Calculated properties

r²SCAN run on rhombohedral WMoFe₂ (R3m) finished: energy of formation = 0.13 eV per atom
r²SCAN run on TlNi2Te2 (I4/mmm) finished: energy of formation = -0.19 eV per atom
r2SCAN+U run on hexagonal Ce₂O₃ finished: energy of formation = -3.77 eV per atom [lab value: formation enthalpy -445 kcal/mol (298 K)]
r²SCAN run on TiTaCr (Cmmm) finished: energy of formation = 0.11 eV per atom
HSE06 run on triclinic Mo₂O₅ (P1̄) finished: energy of formation = -1.88 eV per atom
r²SCAN run on orthorhombic InRuO₃ (Pnma) finished: energy of formation = -1.30 eV per atom
r²SCAN run on orthorhombic SiTe₃ (Pna2₁) finished: energy of formation = -0.07 eV per atom
r²SCAN run on orthorhombic Sr₃Fe₂CoZn₃As₆ (Pmmn) finished: energy of formation = -0.68 eV per atom
r²SCAN run on hexagonal MnCo₃ (P6₃/mmc) finished: energy of formation = 0.08 eV per atom
r2SCAN+rVV10 run on triclinic C₂₁N (P1̄) finished: energy of formation = 0.04 eV per atom
r²SCAN run on tetragonal BaO (P4₂/mnm) finished: energy of formation = -2.66 eV per atom [lab value: BaO (Fm-3m): formation enthalpy -133.4 kcal/mol (heat of oxidation per mole of metal)]
r2SCAN+rVV10 run on trigonal PdAs₂S₄ (P3̄m1) finished: energy of formation = -0.06 eV per atom
r2SCAN+rVV10 run on orthorhombic LaYHfSe₅ (Cmc2₁) finished: energy of formation = -1.96 eV per atom
r²SCAN run on trigonal Y₆O₈(O₂) (P3̄m1) finished: energy of formation = -3.55 eV per atom
r2SCAN+U run on K4Na2Co2O5 (P42/mnm) finished: energy of formation = -1.33 eV per atom
r²SCAN run on orthorhombic Ti₂RuSi (Cmcm) finished: energy of formation = -0.81 eV per atom
r²SCAN run on orthorhombic Ba₂HfReN₅ (Cmcm) finished: energy of formation = -1.20 eV per atom
r²SCAN run on Cs2KLi2I5 (Pnma) finished: energy of formation = -1.59 eV per atom
r²SCAN run on Cu2RhO2F (P2/m) finished: energy of formation = -0.93 eV per atom
r2SCAN+rVV10 run on trigonal Al₂HfSe₅ (P3m1) finished: energy of formation = -1.18 eV per atom
r2SCAN+rVV10 run on monoclinic Zn₂MnWS₆ (Pc) finished: energy of formation = -0.81 eV per atom
r²SCAN run on Cs2IF (P4/nmm) finished: energy of formation = -2.32 eV per atom
r²SCAN run on monoclinic Ca₄Y₂Mn₃Al₉ (C2/m) finished: energy of formation = -0.36 eV per atom
r²SCAN run on NbPdZn2 (P4/nmm) finished: energy of formation = -0.27 eV per atom